[r2SCAN] Lu2Mg (P6_3/mmc, no. 194): ρ0λ along c = 32.04 10⁻¹⁶ Ω m²
[PBEsol] AlLa3Y2 (P4/mmm), on the lattice of MgLa3Y2: ρ0λ along c = 21.80 10⁻¹⁶ Ω m²
[r2SCAN] AlB2-type titanium diboride: ρ0λ along c = 26.29 10⁻¹⁶ Ω m²
[r2SCAN] CaZn3Al (I4mm, no. 107): ρ0λ along c = 10.31 10⁻¹⁶ Ω m²
[r2SCAN] Ti2GeO (R-3m): ρ0λ along c = 21.12 10⁻¹⁶ Ω m²
[PBEsol] MgLuPt2Al2 (P-3m1), on the lattice of MgLaPt2Al2: ρ0λ along c = 12.69 10⁻¹⁶ Ω m²
[PBEsol] Mo3GeSi2 (P4/mmm, no. 123): ρ0λ along c = 6.509 10⁻¹⁶ Ω m²
[r2SCAN] Mg2Zn3Al (R-3m, no. 166): ρ0λ along c = 10.23 10⁻¹⁶ Ω m²
[PBEsol] Au2Sn (I4/mmm, no. 139): ρ0λ along c = 16.75 10⁻¹⁶ Ω m²
[PBEsol] La2PdCuGe2 (P-6m2, no. 187) (remark: doubtful: two programs disagree under PBEsol): ρ0λ along c = 105.3 10⁻¹⁶ Ω m²
[PBEsol] Mo4CuGa (I422, no. 97), fixed Ta4CuGa cell: ρ0λ along c = 18.69 10⁻¹⁶ Ω m²
[PBEsol] SrMgPd2Zn (I-4m2, no. 119): ρ0λ along c = 17.15 10⁻¹⁶ Ω m²
[r2SCAN] Y2ScGaN (P4/mmm, no. 123): ρ0λ along c = 21.23 10⁻¹⁶ Ω m²
[r2SCAN] CV2 (P-3m1): ρ0λ along c = 20.02 10⁻¹⁶ Ω m²
[r2SCAN] Ca3Ag2Al (P4/mmm): ρ0λ along c = 19.16 10⁻¹⁶ Ω m²
[r2SCAN] Hf2Au3Zn (P4mm, no. 99): ρ0λ along c = 17.99 10⁻¹⁶ Ω m²